{"formula": "rutile GeO2", "sg": "P42/mnm", "case": "(100) surface, 11.0 Å film", "xc": "HSE06@PBE", "calculated min. direct gap [eV]": 4.038, "experiment": "bulk GeO2 (rutile, P42/mnm): band gap = 4.6 eV"}